Calculated properties

strained cells' levels (r2SCAN, without spin-orbit coupling) predicts that Sc2SeS2 [Immm] has a valence-band deformation potential of 2.2 eV.

strained cells' levels (r2SCAN, without spin-orbit coupling) gives ordered Mg0.5Hg0.25Cd0.25S [I-42m] a valence-band deformation potential of 0.9 eV.

strained cells' levels (r2SCAN, without spin-orbit coupling) predicts that CaMg5Sb4 [P-3m1] has a valence-band deformation potential of 3.6 eV.

strained cells' levels (r2SCAN, without spin-orbit coupling) gives KInTe2 [I4/mcm] a valence-band deformation potential of 1.1 eV.

strained cells' levels (r2SCAN, without spin-orbit coupling) gives Cu2HgSiS4 [I-42m] (temperature: 600, bands: hse06, carriers: holes, doping: 19) a valence-band deformation potential of 1.5 eV.

strained cells' levels (r2SCAN, without spin-orbit coupling) predicts that CuPt-ordered Ga2AsP [R3m] has a valence-band deformation potential of 3.3 eV.

strained cells' levels (r2SCAN, without spin-orbit coupling) predicts that Sn3S4 [C2/m] has a valence-band deformation potential of 2.4 eV.

strained cells' levels (r2SCAN, without spin-orbit coupling) predicts that Cd3Te2Se [Cc] (temperature: 600, bands: hse06, carriers: holes, doping: 19) has a valence-band deformation potential of 1.9 eV.

strained cells' levels (r2SCAN, without spin-orbit coupling) gives hexagonal yttrium oxysulphide [P-3m1] a valence-band deformation potential of 4.0 eV.

strained cells' levels (r2SCAN, without spin-orbit coupling) gives Sn4TeS3 [Pm] a valence-band deformation potential of 3.7 eV.

strained cells' levels (r2SCAN, without spin-orbit coupling) predicts that ZnAlAsSe [R3m] has a valence-band deformation potential of 2.8 eV.

strained cells' levels (r2SCAN, without spin-orbit coupling) predicts that Ba4In6O13 [Iba2] has a valence-band deformation potential of 3.8 eV.